We ran hybrid DFT (HSE06) on neutral antisite cobalt on the boron sublattice (9-fold site) in monoclinic Co₄B₃ [#15] (supercell of 42 atoms, under boron-rich conditions) (remark: doubtful: it includes the strain energy of another functional's geometry) and found that its defect formation energy is 2.93 eV.

When lead substituting for silicon in tetragonal CaIrAl₄Si₂ [#123] (1/8 substitution) is calculated with DFT (r2SCAN), the substitution energy E_sub is 1.16 eV.